{"formula": "CoSi₂", "case": "densely packed step exposing a triangular microfacet (step B) on the (111) facet, fluorite structure, unreconstructed, terrace ending in a whole Si-Co-Si layer, one layer high, from the vicinal (553) surface with terraces 14.1 Å wide, lowest-energy edge termination in PBEsol at midway chemical potentials, whose least coordinated atom is Co with 6 neighbours, stoichiometric", "xc": "r2SCAN+rVV10 on rescaled PBEsol geometries", "remark": "this method missed its lab check", "step energy per repeat unit along the edge [meV]": 675, "step line energy [meV/Å]": 179.9}
{"formula": "amorphous In-Ga mixed oxide with a molar In-to-Ga ratio of 1:1", "case": "O atom (bonded to 3 In and 1 Ga at 1.86 to 2.59 Å), defect-free, quenched sample 2", "xc": "LAK on r2SCAN geometries", "remark": "such values missed their lab check; a learned potential made the glass", "¹⁷O quadrupolar coupling constant C_Q [MHz]": 2.99}
{"formula": "rutile SnO₂", "case": "complex of an O-site vacancy and O-site N (V_O–N_O), in its lowest form at each charge", "xc": "HSE", "remark": "not checked against measurements", "formation energy relative to the unstrained crystal at -1.5% hydrostatic volume strain, charge +1, Fermi energy at the valence band edge [meV]": 55, "formation energy relative to the unstrained crystal at +1.5% hydrostatic volume strain, charge +1, Fermi energy at the valence band edge [meV]": -66, "strain-induced shift in formation energy under -2% in-plane biaxial strain on (001), q = +1, EF = E_VBM [meV]": 3, "strain-induced shift in formation energy under +2% in-plane biaxial strain on (001), q = +1, EF = E_VBM [meV]": -88, "ΔE^f (q = +1, EF = Ev, σ ∥ [100], ε = -1%) [meV]": 1, "ΔE^f (q = +1, EF = Ev, σ ∥ [100], ε = +1%) [meV]": -12}
{"formula": "gas-phase dissociative ionization e⁻ + GaMe(NH2)2 → Ga(NH2)2⁺ + CH3 + 2 e⁻", "xc": "PBE0-D3(BJ)//ωB97X-D3(BJ)", "remark": "not checked against measurements", "thermodynamic threshold energy at 0 K [eV]": 9.88}
{"formula": "organosilicate glass (SiCOH) with CH2 as a quarter of its bridges (modelled as Si32C16O48H32)", "case": "one Ne atom, at one cell's lowest site, centred 2.73 Å from the nearest atom of the undisturbed glass, closest contact Ne to H 2.74 Å, at rest", "xc": "r2SCAN+rVV10", "remark": "the glass is a bond-switching model", "q_Bader(Ne) [e]": -0.02, "maximum displacement magnitude among the glass matrix atoms [Å]": 0.03, "energy cost of deforming the glass [eV]": 0.00}
{"formula": "Be", "sg": "P6₃/mmc", "case": "extrinsic SF on (0001)", "xc": "r²SCAN", "remark": "rough", "normal displacement across the fault (positive for expansion) [Å]": 0.09}
{"formula": "atomic Cl adsorbed on Pt(111), with a quarter layer of O in fcc hollows (2×2)", "case": "coverage 0.94 per nm²", "xc": "vdW-DF2", "shortest Cl_ads–Pt_surf bond distance [Å]": 2.37}
{"formula": "free-standing GeO₂ in the rutile structure (P42/mnm, (110) slab, thickness = 4 cation layers)", "case": "2×1 cell, with 4 H2O taken up on each face per 36 Å² cell", "xc": "one-shot HSE06 on r2SCAN+rVV10 orbitals and geometries", "remark": "not checked against measurements; some molecules are loosely bound and turn easily; sensitive to the arrangement of H; the k-mesh can miss a band edge", "ionisation potential averaged over the two faces [eV]": 7.36, "electron affinity E_vac − EC (avg. of both sides) [eV]": 3.23, "calculated energy gap (counting any surface states) [eV]": 4.13}
{"formula": "amorphous SiO₂ with a surface Si-CH₃ density of 4.1 nm⁻²", "case": "etch step (*O)3Si(CH3) + H2O(g) → (*O)3Si(OH) + CH4(g) (H2O replacing CH3), at the Si that starts bonded to O at 1.61, O at 1.64, O at 1.66 and C at 1.84 Å, whose 1.84 Å bond breaks, 1.45 nm² cell", "xc": "r2SCAN+rVV10", "remark": "may include the release of crowding strain; one patch of a glass that a learned potential made; one site of one small amorphous model", "highest occupied energy level of the slab relative to vacuum after the reaction step and removal of any gaseous product [eV]": -7.10, "E_LUMO − E_vac of the slab (after the step, any gaseous product desorbed) [eV]": -1.11, "shift in the out-of-plane dipole per cell relative to the pre-step surface (positive toward vacuum, after reaction and loss of any volatile product) [e Å]": 0.01}
{"formula": "gaseous PtOF", "case": "name: fluorooxoplatinum", "xc": "B2GP-PLYP-D3(BJ)//ωB97X-D3(BJ)", "remark": "not checked against measurements; a ground state's spin is unsure", "VIE [eV]": 11.52, "vertical electron affinity EA_v [eV]": 3.71, "adiabatic electron affinity (AEA) [eV]": 3.74}
{"formula": "amorphous In2O3", "case": "O atom (bonded to 3 In; 2.59 Å from the defect) at interstitial H (charge -1; as H on metal; nearest metals In at 1.8 Å, In at 2.0 Å, In at 2.8 Å, In at 3.2 Å and In at 3.3 Å)", "xc": "HSE06 on r2SCAN geometries", "remark": "such values missed their lab check; a learned potential made the glass; usually not the lowest form at this charge", "¹⁷O quadrupolar coupling constant C_Q [MHz]": 5.78}
{"formula": "gas-phase reaction SiCl3OH → SiCl2OH + Cl", "xc": "ωB97M-V//PBE0-D3(BJ)", "remark": "not checked against measurements", "heat of reaction, ΔH, at 298 K [kJ mol⁻¹]": 474.7}